a 5-atom Zn cluster on β-Si3N4(10-10) with 4.5 NH2 and 4.5 NH per nm² (lowest form found, unreacted with the surface) was studied in r2SCAN+rVV10 (remark: this method missed its lab check; may include a change of the surface itself), where its energy cost of splitting off one atom as an isolated adatom equals 0.36 eV.